Simulation summary

r2SCAN ΔSCF run on low-density a-InGaZnO4 (ρ = 5.53 g/cm³), Zn atom (neighbours O at 1.89, 1.94, 2.02 and 2.06 Å; nearest metal In at 3.06 Å), defect-free, quenched sample 4 (remark: not checked against measurements; a learned potential made the glass) finished: zinc 2p core-level binding energy minus its mean value in the film without defects = 0.05 eV